Computed values

Crystal & Symmetry & System & Method & Remark & Result \\
\hline
Sc5TeSe5 & P-1, No. 2 & - & r2SCAN meta-GGA & - & density of states within about 0.4 eV of the Fermi level 0.474 states/eV per atom \\
Hf5S4Se4Te2 & Cm, No. 8 & antimony substituting for selenium (site 3 of 4), 1 in 8 & PET-MAD-S 1.6+D3(BJ) (machine-learned potential) & - & substitution energy 2.69 eV \\
NiCu & C2/m & (001) surface, 12.7 Å film & r2SCAN meta-GGA & - & density of states within about 0.2 eV of the Fermi level 0.919 states/eV per atom; largest spin moment on one atom 0.630 μB \\
ScY3Ca4Te8 & R-3m, No. 166 & neutral yttrium interstitial, 32-atom cell & HSE06 hybrid DFT & - & density of states within about 0.4 eV of the Fermi level 0.461 states/eV per atom \\
cubic CaSiO3 perovskite & Pm-3m & Au substituting for Ca, 1 in 8 & HSE06 hybrid DFT & doubtful: the cell's symmetry or starting geometry may have kept it from a lower structure & calculated widest gap near the Fermi level 4.025 eV; calculated gap between filled and empty levels 0.468 eV \\
SnHfS2Se2 & P3m1, No. 156 & lead substituting for tin (next to 6 Se), 1 in 8 & rVV10 & - & calculated gap between filled and empty levels 0.000 eV \\
BaCuSF & - & (100) film, about 8 Å thick, with H for the outermost F & r2SCAN meta-GGA & - & electron affinity 1.76 eV \\
Mn & Cmcm & neutral B interstitial, 24-atom cell & DFT (PBEsol) & - & largest shift of a host atom 0.409 Å \\
GeSiO4(010) & Pc, No. 7 & 21.2 Å film & r2SCAN meta-GGA & - & mean distance to the nearest neighbour 1.646 Å; distance between the film's outermost nuclei 20.67 Å; shortest distance between two atoms 1.609 Å \\
InCu2Mg(10-10) & P63/mmc, No. 194 & 11.3 Å film & DFT (PBEsol) & doubtful & density of states within about 0.2 eV of the Fermi level 0.395 states/eV per atom \\
AlGa2InP4 & P-42m, No. 111 & - & DFT (PBEsol) & - & volume 21.4 Å³ per atom \\
Al3GaAsSb3 & P3m1, No. 156 & neutral antimony vacancy (site 3 of 3), 32-atom cell, from the pure elements & PET-OMat-S (machine-learned potential) & - & defect formation energy 2.99 eV \\
TiIn2CaO6 & R3, No. 146 & neutral calcium interstitial, 40-atom cell, from the pure elements & r2SCAN meta-GGA & doubtful & defect formation energy 0.87 eV \\
AlZr3N & Cmcm, No. 63 & titanium substituting for zirconium (14-fold site), 1 in 18 & r2SCAN meta-GGA & - & lattice constant a 3.358 Å; lattice constant b 11.55 Å; lattice constant c 8.927 Å; mean distance from the doped site to its 2 nearest neighbours 2.214 Å; change in volume per atom -1.034 % \\
Fe3Ta2La(110) & P4/mmm, No. 123 & 10.7 Å film & HSE06 hybrid DFT & doubtful & work function 3.49 eV \\
Sn3Au4Ba2Sb & C222, No. 21 & - & HSE06 hybrid DFT & - & density of states within about 0.4 eV of the Fermi level 0.388 states/eV per atom \\
Ag2CuAl2 & R-3m & - & HSE06 hybrid DFT & - & calculated band gap 0.00 eV \\
SnBiSbTe4 & - & Ge substituting for Bi in a sheet, 1 in 4 & rVV10 & - & work function 5.21 eV \\
Al2InP2As & P63mc, No. 186 & - & DFT (PBEsol) & without LO-TO splitting & top optical phonon 445 cm⁻¹ \\
geikielite (TiMgO3) & R-3, No. 148 & carbon substituting for oxygen, 1 in 24 & r2SCAN meta-GGA & - & net spin moment of the cell 2 μB; largest spin moment on one atom 1.074 μB \\
Ga2Co2Ge(10-10) & P-3m1, No. 164 & 13.7 Å film & MACE-MPA-0 (machine-learned potential) & - & surface energy 1.67 J/m² \\
ZnMg4Ca2 & - & film with its surfaces parallel to the (0001) planes, about 15 Å thick (on the ordered crystal's own axes) & DFT (PBEsol) & - & calculated band gap 0.00 eV \\
BeRbI3 & C2/m, No. 12 & neutral rubidium vacancy, 30-atom cell, from the pure elements & MACE-MPA-0 (machine-learned potential) & - & defect formation energy 3.18 eV \\
Nb3Bi4LiO14 & C2/c, No. 15 & neutral bismuth vacancy (7-fold site), 44-atom cell & WC & - & net spin moment of the cell 1 μB; largest spin moment on one atom 0.175 μB \\